DFT results

AlB6Ti2 [P6/mmm] by DFT-PBE -> magnetic moment per atom 0.00 μB/atom
BaLi3Mg [Cm] by DFT-PBEsol -> magnetic moment per atom 0.00 μB/atom